First-principles data

Calculations on C₂As₂F₁₂N₂Te₄ (space group P2₁/c) with HSE06+D3 yield an a of 6.772 Å, a b of 10.48 Å, a c-axis lattice parameter of 13.12 Å, a density ρ of 3.695 g/cm³, an average nearest-neighbor distance of 1.800 Å and a lattice angle β of the conventional cell of 114.8 °.
With DFT-HSE06, we obtain for Ba4TiRuO8 (space group Cmmm) (-1% uniaxial strain along [010]) an a of 5.708 Å, a b of 13.05 Å, a c-axis lattice parameter of 5.705 Å, a density ρ of 6.457 g/cm³, an average nearest-neighbor distance of 2.180 Å and a shortest Ba–X distance (X in the first shell) of 2.704 Å.
Calculations on AgIn5 (space group I4/mcm) (at 3 GPa) with DFT-r2SCAN yield an a of 7.039 Å, a c-axis lattice parameter of 11.42 Å, a density ρ of 8.005 g/cm³, an average nearest-neighbor distance of 2.932 Å, a shortest Ag–X distance (X in the first shell) of 2.856 Å and a maximum first-shell Ag–neighbour separation r_max of 2.970 Å.
With DFT-r2SCAN, we obtain for Ga4AlP2As3 (space group Imm2) (+1.2% biaxial strain in the (010) plane) an a of 3.998 Å, a b of 3.928 Å, a c-axis lattice parameter of 28.20 Å, a density ρ of 4.445 g/cm³, an average nearest-neighbor distance of 2.421 Å and a shortest Ga–X distance (X in the first shell) of 2.389 Å.